DFT results

compound, space group, system, method, remark, result
a-Al2O3 (7.2 OH/nm²), -, "inhibitor layer of CF3COOH (bound by CF3COOH + OH* → C2O2F3* + H2O), 1.11 nm² slab cell, inhibitor loading 0.9 molecules/nm²", r2SCAN+rVV10, one patch of a glass that a learned potential made; the slab has a lower form, "mean O–Al bond distance between adsorbate and surface 2.06 Å; mean Q_Bader of a molecule's largest adsorbed fragment -0.92 e; shift in the slab cell's dipole moment on inhibitor coverage, relative to the uninhibited surface (positive end towards vacuum counted as positive) 0.01 e Å"
cyclo[CH(SiI2)CHCHCHCH](ads) → Cp(ads) + SiI2(ads) on the mixed Ru/Si-terminated (110) surface of CsCl-structured RuSi, -, -, rev-vdW-DF2, -, "Si-C separation at the saddle point for the dissociating bond 2.83 Å; ν_imag of the transition state (magnitude, slab frozen) 89 cm⁻¹; Bader charge on the adsorbate in the transition state (net) -0.07 e; zero-point energy contribution to the forward activation barrier -0.05 eV"
methylated amorphous SiO2 with 2.8 × 10¹⁴ Si-CH3/cm² and 1.4 × 10¹⁴ OH/cm² (SiOCH model), -, "reaction [C4H10O3Si]H* + RuO4 → [C4H10O3Si]RuO3(OH)* at a full inhibitor layer of butyltrihydroxysilane (bound by Si(nBu)(OH)3 → SiC4H11O3* + H*; 2.8 per nm²), less one molecule per cell,, 1.45 nm² periodic slab model", rev-vdW-DF2//r2SCAN+rVV10, not checked against measurements; an unconfirmed saddle; one patch of a glass that a learned potential made; the slab may have a lower form, ETS relative to the separated reactants 0.71 eV; activation energy Ea referenced to the adsorbed state 1.34 eV
the gas-phase reaction AsH2(OEt) → AsH3 + MeCHO, -, -, ωB97M-V//PBE0-D3(BJ), not checked against measurements, single-step barrier height in enthalpy at 298 K 283.0 kJ mol⁻¹; Gibbs free energy of activation at 298 K and 1 bar (one step) 282 kJ mol⁻¹; Gibbs free energy of activation at 500 K and 1 bar (one step) 281 kJ mol⁻¹; Gibbs free energy of activation at 700 K and 1 bar (one step) 281 kJ mol⁻¹
gaseous Co(NHSi(NH2)3)Cp, -, -, ωB97X-D3(BJ), a ground state's spin is unsure, dipole moment 2.56 D
gaseous SbF5⁺, -, "doublet, cation of: antimony pentafluoride", ωB97X-D3(BJ), -, shortest center-to-ligand Sb-F distance 1.814 Å; longest centre–ligand distance r_max(Sb–F) 2.610 Å; smallest F–Sb–F bond angle 71 °; maximum F-Sb-F angle 176 °
hydroxylated m-HfO2(-111) with terminal and bridging OH coverages of 2.3 and 2.3 nm⁻², -, "Hf atom (in Cl3Hf; bonded to 3 Cl, and to 3 O of the surface) of reacted HfCl4 (split into Cl3Hf (on Hf and O) and Cl (on Hf)), areal coverage of 0.76 per square nanometer", r2SCAN ΔSCF on r2SCAN+rVV10 geometries, "its lab check passed, but had no case like this; its calibration, in a metal, may not carry over; other products may be lower; less sure for a transition metal in a compound", "Hf 4f7/2 binding energy (referenced to the vacuum level of the adsorbate-free surface, calibrated to one measured line) 21.92 eV"
the gas-phase dissociation RhH(OAc)2⁺ → Rh(OAc)2⁺ + H, -, -, ωB97M-V//ωB97X-D3(BJ), not checked against measurements; a ground state's spin is unsure, dissociation energy at 0 K 2.18 eV
hydroxylated m-ZrO2(-111) surface (4.5 bridging OH/nm²), -, "H2O adsorbed on a full inhibitor layer of butanethiol (bound by BuSH + OH* → C4H9S* + H2O; 3.0 per nm²), 1.33 nm² periodic slab model", rev-vdW-DF2//r2SCAN+rVV10, r2SCAN+rVV10 missed its lab check on layers' densities and losses, molecular ΔE_ads (negative for binding) -0.79 eV
amorphous In-Ga-Zn oxide (In:Ga:Zn = 2:2:1), -, "O atom (bonded to 2 In and 1 Ga; 3.17 Å from the defect) at interstitial H (charge +1; as a hydroxyl; nearest metals Zn at 2.4 Å, Zn at 2.6 Å, In at 2.7 Å, In at 2.7 Å and In at 2.8 Å)", LAK on r2SCAN geometries, such values missed their lab check; a learned potential made the glass, C_Q(¹⁷O) 4.10 MHz
gaseous AlH2(tBu), -, name: (tert-butyl)dihydridoaluminium, ωB97M-V//ωB97X-D3(BJ), -, cation relaxation energy (E_relaxed − E_neutral geometry) -0.91 eV
dissociation of adsorbed CH3CH2CH2CH into adsorbed CH3CH2CH2C and H on Mo(110), -, -, RPBE//rev-vdW-DF2, not checked against measurements, energy of reaction with all species adsorbed separately -0.73 eV
benzotriazole adsorbed on bare RuO2(110), -, "coverage 0.85 per nm², reacted: split into C6H4N3 (on Ru) and H (on O), 1 N-H bond opened", r2SCAN+rVV10, this method missed its lab check; the slab's magnetism is unchecked; the slab's magnetism is probably much exaggerated; other products may be lower, "ΔE_ads, reactive, from the gas phase (exothermic < 0) -2.73 eV"
"Pca2₁ Hf0.5Zr0.5O2 with 6.25% Sc on cation sites, compensated by vacancies on 1.56% of O sites", -, "biaxially strained (+2%) (001) film, single Hf15Zr15Sc2O63 SQS, coherent polarization reversal, O-crossing path through Pbcm (cation planes traversed)", r2SCAN+rVV10, this method missed its lab check; real films switch at far lower fields, "forward-switching intrinsic Ec, from the steepest gradient of the energy–polarization path 16.4 MV/cm; backward intrinsic coercive field (maximum-slope estimate from the switching path) 15.9 MV/cm"
"Pca2₁ ZrO2 with 3.12% Mg on cation sites, compensated by vacancies on 1.56% of O sites", -, "uniform switching with polar-spacer interchange, (111) film, ε_biax = 0%, one quasirandom Zr31MgO63 cell", LDA, the same calculation in r2SCAN+rVV10 missed its lab check; real films switch at far lower fields, "forward-switching intrinsic Ec, from the steepest gradient of the energy–polarization path 9.1 MV/cm; backward intrinsic coercive field (maximum-slope estimate from the switching path) 6.7 MV/cm"
a-InGaZnO (In:Ga:Zn = 4:1:1), -, "O atom (bonded to 2 Ga and 1 Zn at 1.93 to 2.02 Å), pristine structure from quench run 1", r2SCAN with semicore states, such values missed their lab check; a learned potential made the glass, C_Q(¹⁷O) 3.67 MHz
short-circuited metal-ferroelectric-metal capacitor of P4mm BaTiO3(001) with RuO2-terminated SrRuO3(001) as the metal, -, "13 cation planes thick, ending in BaO, cubic perovskite SrRuO3 strained to fit the film, abrupt single-domain model, at the interface that the polarization points toward", r2SCAN+rVV10, not checked against measurements, 2D density of Ba(film)···Ru(electrode) close contacts 25.4 per nm²; shortest contact distance between film Ba and electrode Ru atoms 3.42 Å; average Ba(film)–Ru(electrode) bond length 3.42 Å; 2D density of Ba(film)···Sr(electrode) close contacts 6.4 per nm²; shortest contact distance between film Ba and electrode Sr atoms 3.94 Å; average Ba(film)–Sr(electrode) bond length 3.94 Å
Sr3Ti2O7 in the Ruddlesden-Popper structure, -, "(001) film at +2% biaxial strain, space group Cmc21, the ideal Ruddlesden-Popper cell's axes a ≤ b", LDA, not checked against measurements; functionals give different space groups, mean polar displacement Δ_Ti along a 0.062 Å; b component of the average Ti polar displacement 0.062 Å; avg. Ti polar shift ∥ c 0.000 Å
CH3C overlayer on CoSi(100) with both Co and Si exposed, -, periodic surface cell of 1.17 square nanometres, optB88-vdW//rev-vdW-DF2, not checked against measurements, "average formation energy per adsorbate at a coverage of 0.9 nm⁻², relative to gas-phase CH4 and H2 1.80 eV; average formation energy per adsorbate at a coverage of 2.6 nm⁻², relative to gas-phase CH4 and H2 1.75 eV; average formation energy per adsorbate at a coverage of 4.3 nm⁻², relative to gas-phase CH4 and H2 1.87 eV; average formation energy per adsorbate at a coverage of 5.1 nm⁻², relative to gas-phase CH4 and H2 1.89 eV; average formation energy per adsorbate at a coverage of 6.0 nm⁻², relative to gas-phase CH4 and H2 2.09 eV; average formation energy per adsorbate at a coverage of 6.8 nm⁻², relative to gas-phase CH4 and H2 2.21 eV"
gaseous PtBr(CO)2, -, name: bromodicarbonylplatinum, binary-encounter-Bethe (BEB) theory on Hartree-Fock orbitals with an ωB97M-V threshold, not checked against measurements; Hartree-Fock's electronic state may differ from DFT's, Maxwellian-averaged ionization rate coefficient at an electron temperature of 2 eV 4.3e-16 m³/s; Maxwellian-averaged ionization rate coefficient at an electron temperature of 3 eV 3.2e-15 m³/s; Maxwellian-averaged ionization rate coefficient at an electron temperature of 5 eV 1.9e-14 m³/s; Maxwellian-averaged ionization rate coefficient at an electron temperature of 10 eV 9.7e-14 m³/s
bare W(110) surface, -, "reaction BuNH2 → C4H10N* + H* (by N-H scission; BuNH2 = butylamine), 1.13 nm² periodic slab model", RPBE//r2SCAN+rVV10, r2SCAN+rVV10 missed its lab check on barriers, activation energy Ea referenced to the adsorbed state 0.99 eV; ETS relative to the separated reactants 0.53 eV
"SiClN(CH3)2/C49-TiSi2(021) (Si-terminated, a < c < b)", -, -, rev-vdW-DF2, -, nearest-neighbour N_ads–Si_surf distance 2.00 Å; shortest bond from adsorbate Si to surface Si 2.37 Å; nearest-neighbour Si_ads–Ti_surf distance 2.52 Å; maximum C-N bond length within the adsorbate 1.49 Å; intramolecular N–Si bond length of the adsorbed species 1.88 Å; intramolecular Si–Cl bond length of the adsorbed species 2.10 Å
β-silicon nitride, No. 176, "Si_{i}, charge -3, spin 1/2, about C3h symmetry, nucleus: Si with 3 Si at 2.34 Å, part of the defect and with the most spin", DD-PBE0 on HSE06 geometries, -, Voronoi spin population of the atom 0.659 electrons
gaseous TaI2, -, name: tantalum diiodide, ωB97X-D3(BJ), a ground state's spin is unsure, vibrational zero-point energy 0.028 eV